formula  symmetry  method  result
monoclinic MgZn2HgSSe3  Pm  PBEsol  mean distance from Mg to its 4 nearest neighbours 2.544 Å; mean distance from Zn to its 4 nearest neighbours 2.427 Å
monoclinic MgCd3Hg4Se8  C2  PBEsol  mean distance from Mg to its 4 nearest neighbours 2.618 Å; mean distance from Cd to its 4 nearest neighbours 2.668 Å
monoclinic Mg3ZnS3Te  Pm  PBEsol  mean distance from Mg to its 4 nearest neighbours 2.516 Å
triclinic CdMg3ZnO5  P1  r2SCAN  mean distance from Mg to its 4 nearest neighbours 1.970 Å